Simulation summary

Formula	Functional	Remark	Result
an adatom of H on free-standing monolayer 2H-WSe2	rev-vdW-DF2	the same atoms are lower as another defect; not checked against measurements	formation energy of the neutral defect relative to gas-phase H2 1.95 eV
O_Te–V_Te complex with both defects in the same Te plane of free-standing monolayer 2H-MoTe2	HSE06 hybrid DFT	not checked against measurements	neutral-state formation energy with gaseous O2 and solid tellurium as the reference phases 1.18 eV
O on Te's site in free-standing monolayer 2H-WTe2	rev-vdW-DF2	not checked against measurements	neutral-state formation energy with gaseous O2 and solid tellurium as the reference phases -2.19 eV
Re substituting for S in free-standing monolayer 2H-MoS2	r²SCAN+rVV10	not checked against measurements	formation energy when neutral (from hcp Re and α-S) 6.22 eV
Mo substituting for W in free-standing monolayer 2H-WS2	HSE06 hybrid DFT	a lower bound, as the guest's own compounds aren't counted; not checked against measurements	formation energy in charge state 0, W-rich conditions, with Mo in equilibrium with bcc Mo -0.20 eV; formation energy in charge state 0, S-rich conditions, with Mo in equilibrium with bcc Mo -2.95 eV
Si substituting for Mo in free-standing monolayer 2H-MoSe2	r²SCAN+rVV10	not checked against measurements	formation energy when neutral (from diamond-structure Si and bcc Mo) 3.75 eV
Cu atom adsorbed on the surface of a freestanding 1T-PtSe2 monolayer	HSE06 hybrid DFT	a hybrid suits the metal reservoir poorly; not checked against measurements	E_f(q = 0), μ_Cu = μ(fcc Cu) 1.58 eV
free-standing hexagonal BN monolayer with one N atom replaced by O2	HSE06 hybrid DFT	not checked against measurements	formation energy when neutral (from O2 gas and N2 gas) -1.22 eV
Ru on Hf's site in free-standing monolayer 1T-HfS2	rev-vdW-DF2	not checked against measurements	formation energy when neutral (from hcp Ru and hcp Hf) 5.02 eV
an adatom of O on free-standing monolayer 1T-SnS2	r²SCAN+rVV10	the same atoms are lower as another defect; not checked against measurements	formation energy of the neutral defect relative to gas-phase O2 -0.75 eV